Calculated properties

Task: estimate the RPBE//rev-vdW-DF2 result for the Si-terminated (210) surface of TiSi (indexed with b < c < a) with a layer of adsorbed I atoms (slab cell with a surface area of 0.97 nm²) (remark: not checked against measurements; lies above a mixture of thinner and denser layers in rev-vdW-DF2).
Answer: ΔEf per adsorbate at 2.1 nm^-2 vs. I2(g), mean -1.09 eV

Task: estimate the r2SCAN+rVV10//rev-vdW-DF2 result for the SiH adsorbate layer on the Si termination of ZrSi2(021) (axis convention c < a < b) (slab cell with a surface area of 0.92 nm²) (remark: not checked against measurements; the surface itself rearranges).
Answer: mean formation energy per adsorbate at 13.1 per nm², against SiH4(g) and H2(g) -0.22 eV and mean formation energy per adsorbate at 14.2 per nm², against SiH4(g) and H2(g) -0.08 eV

Task: estimate the RPBE//rev-vdW-DF2 result for CH3CH(CH3)O adlayer on Al-terminated Al3Ti(110) (slab cell with a surface area of 1.4 nm²) (remark: not checked against measurements; the surface itself rearranges; at best metastable in rev-vdW-DF2; may be far too high, as forms that rebuild the surface were set aside).
Answer: adlayer energy of formation normalized per adsorbate, 7.1 adsorbates per nm², reference gases CH4, H2O and H2 3.50 eV

Q: What does RPBE//rev-vdW-DF2 give for an overlayer of SiCl on Si-terminated HfSi(210) (b < c < a setting) (slab cell with a surface area of 1.07 nm²) (remark: not checked against measurements)?
A: The adlayer energy of formation normalized per adsorbate, 0.9 adsorbates per nm², reference gases SiH4, HCl and H2 is -0.73 eV, the adlayer energy of formation normalized per adsorbate, 3.7 adsorbates per nm², reference gases SiH4, HCl and H2 is -0.78 eV, the adlayer energy of formation normalized per adsorbate, 4.7 adsorbates per nm², reference gases SiH4, HCl and H2 is -0.74 eV, the adlayer energy of formation normalized per adsorbate, 6.5 adsorbates per nm², reference gases SiH4, HCl and H2 is -0.67 eV, the adlayer energy of formation normalized per adsorbate, 9.4 adsorbates per nm², reference gases SiH4, HCl and H2 is -0.43 eV and the adlayer energy of formation normalized per adsorbate, 11.2 adsorbates per nm², reference gases SiH4, HCl and H2 is -0.17 eV.

Task: estimate the RPBE//rev-vdW-DF2 result for an adlayer of atomic F on Al/Ni-terminated NiAl(110) (0.94 nm² cell) (remark: not checked against measurements).
Answer: ΔEf per adsorbate at 1.1 nm^-2 vs. F2(g), mean -3.46 eV

Task: estimate the rev-vdW-DF2 result for an adlayer of CH3C on Al-terminated θ-CuAl2(001) (1.46 nm² cell) (remark: not checked against measurements; the surface itself rearranges).
Answer: mean formation energy per adsorbate at 5.5 per nm², against CH4(g) and H2(g) 1.40 eV, mean formation energy per adsorbate at 6.8 per nm², against CH4(g) and H2(g) 1.68 eV, mean formation energy per adsorbate at 8.2 per nm², against CH4(g) and H2(g) 1.84 eV, mean formation energy per adsorbate at 8.9 per nm², against CH4(g) and H2(g) 2.04 eV, mean formation energy per adsorbate at 9.6 per nm², against CH4(g) and H2(g) 2.21 eV and mean formation energy per adsorbate at 10.9 per nm², against CH4(g) and H2(g) 2.48 eV

Task: estimate the optB88-vdW//rev-vdW-DF2 result for O adatom overlayer on Ru(10-15) (slab cell with a surface area of 1.35 nm²) (remark: the surface itself rearranges; lies above a mixture of thinner and denser layers in rev-vdW-DF2).
Answer: ΔEf per adsorbate at 20.7 nm^-2 vs. O2(g), mean -1.85 eV

Q: What does RPBE//rev-vdW-DF2 give for Si adatom overlayer on Ni(111) (slab cell with a surface area of 0.85 nm²) (remark: not checked against measurements)?
A: The mean formation energy per adsorbate at 1.2 per nm², against SiH4(g) and H2(g) is -0.43 eV, the mean formation energy per adsorbate at 11.8 per nm², against SiH4(g) and H2(g) is -0.67 eV, the mean formation energy per adsorbate at 13.0 per nm², against SiH4(g) and H2(g) is -0.61 eV, the mean formation energy per adsorbate at 14.2 per nm², against SiH4(g) and H2(g) is -0.59 eV and the mean formation energy per adsorbate at 18.9 per nm², against SiH4(g) and H2(g) is -0.25 eV.

Q: What does r2SCAN+rVV10//rev-vdW-DF2 give for an adlayer of TaCp on Al-terminated Al3Ta(110) (slab cell with a surface area of 1.4 nm²) (remark: not checked against measurements; lies above a mixture of thinner and denser layers in rev-vdW-DF2; may be too high, as it was run without spin)?
A: The E_form per adsorbate (mean, 2.2 nm⁻², reference states Ta(s), CH4(g), H2(g)) is 5.36 eV and the E_form per adsorbate (mean, 3.6 nm⁻², reference states Ta(s), CH4(g), H2(g)) is 5.58 eV.

Task: estimate the r2SCAN+rVV10//rev-vdW-DF2 result for an adlayer of NH2 on Si-terminated hexagonal MoSi2(10-11) (1.07 nm² cell) (remark: not checked against measurements).
Answer: mean formation energy per adsorbate at 0.9 per nm², against NH3(g) and H2(g) -1.40 eV and mean formation energy per adsorbate at 3.7 per nm², against NH3(g) and H2(g) -1.12 eV

Task: estimate the optB88-vdW//rev-vdW-DF2 result for CN adsorbed on Al/Rh-terminated RhAl(110) (slab cell with a surface area of 1.01 nm²) (remark: not checked against measurements).
Answer: adlayer energy of formation normalized per adsorbate, 1.0 adsorbates per nm², reference gases CH4, NH3 and H2 2.15 eV, adlayer energy of formation normalized per adsorbate, 3.0 adsorbates per nm², reference gases CH4, NH3 and H2 2.10 eV, adlayer energy of formation normalized per adsorbate, 4.0 adsorbates per nm², reference gases CH4, NH3 and H2 2.11 eV, adlayer energy of formation normalized per adsorbate, 5.9 adsorbates per nm², reference gases CH4, NH3 and H2 2.25 eV, adlayer energy of formation normalized per adsorbate, 7.9 adsorbates per nm², reference gases CH4, NH3 and H2 2.44 eV and adlayer energy of formation normalized per adsorbate, 15.8 adsorbates per nm², reference gases CH4, NH3 and H2 4.00 eV

Q: What does rev-vdW-DF2 give for the (112) facet of tetragonal WSi2, Si-terminated, with adsorbed OH (slab cell with a surface area of 1.24 nm²) (remark: not checked against measurements; the surface itself rearranges; at best metastable in rev-vdW-DF2; lies above a mixture of thinner and denser layers in rev-vdW-DF2)?
A: The mean formation energy per adsorbate at 12.9 per nm², against H2O(g) and H2(g) is -0.99 eV.

Task: estimate the optB88-vdW//rev-vdW-DF2 result for a layer of adsorbed C5H7O2 on a Mo(110) slab (1.12 nm² cell, acac: acetylacetonate) (remark: not checked against measurements).
Answer: adlayer energy of formation normalized per adsorbate, 0.9 adsorbates per nm², reference gases CH4, H2O and H2 2.09 eV, adlayer energy of formation normalized per adsorbate, 1.8 adsorbates per nm², reference gases CH4, H2O and H2 1.94 eV, adlayer energy of formation normalized per adsorbate, 2.7 adsorbates per nm², reference gases CH4, H2O and H2 2.33 eV and adlayer energy of formation normalized per adsorbate, 3.6 adsorbates per nm², reference gases CH4, H2O and H2 2.72 eV

Task: estimate the rev-vdW-DF2 result for NH2 adlayer on Si-terminated CoSi2(111) (slab cell with a surface area of 1.12 nm²) (remark: not checked against measurements).
Answer: mean formation energy per adsorbate at 0.9 per nm², against NH3(g) and H2(g) -0.86 eV, mean formation energy per adsorbate at 3.6 per nm², against NH3(g) and H2(g) -0.74 eV, mean formation energy per adsorbate at 5.4 per nm², against NH3(g) and H2(g) -0.70 eV and mean formation energy per adsorbate at 8.1 per nm², against NH3(g) and H2(g) -0.67 eV

Task: estimate the RPBE//rev-vdW-DF2 result for Si adatom overlayer on Co(0001) (slab cell with a surface area of 0.85 nm²) (remark: not checked against measurements; lies above a mixture of thinner and denser layers in rev-vdW-DF2).
Answer: mean formation energy per adsorbate at 4.7 per nm², against SiH4(g) and H2(g) -0.41 eV, mean formation energy per adsorbate at 7.1 per nm², against SiH4(g) and H2(g) -0.48 eV and mean formation energy per adsorbate at 9.4 per nm², against SiH4(g) and H2(g) -0.48 eV

Task: estimate the r2SCAN+rVV10//rev-vdW-DF2 result for an adlayer of TiCp on Si-terminated C49-TiSi2(021) (axes a < c < b) (slab cell with a surface area of 1.36 nm²) (remark: not checked against measurements; may be too high, as it was run without spin).
Answer: E_form per adsorbate (mean, 0.7 nm⁻², reference states Ti(s), CH4(g), H2(g)) 3.34 eV, E_form per adsorbate (mean, 1.5 nm⁻², reference states Ti(s), CH4(g), H2(g)) 3.38 eV and E_form per adsorbate (mean, 2.2 nm⁻², reference states Ti(s), CH4(g), H2(g)) 3.57 eV